Simulation summary

DFT-LDA gives tetragonal Fe1 Sb2 (I4/mcm) (remark: not the ground state; doubtful: it includes the strain energy of another functional's geometry) a formation energy per atom of 0.21 eV/atom. As measured, Fe1 Sb2 (Pnnm) has a formation enthalpy of -15.1 kJ/mol (298 K).
WC gives RuPd2NiSi8 (Cm) (remark: doubtful: it includes the strain energy of another functional's geometry) a formation energy per atom of -0.34 eV/atom.
SevenNet-0 (machine-learned potential) predicts that AlB3N2As2 (Pmm2) (remark: doubtful: it includes the strain energy of another functional's geometry) has a formation energy per atom of -0.03 eV/atom.
MACE-MPA-0 (machine-learned potential) predicts that hexagonal Au1 Sm1 Sn1 (P6$_{3}$mc) has a formation energy per atom of -0.85 eV/atom.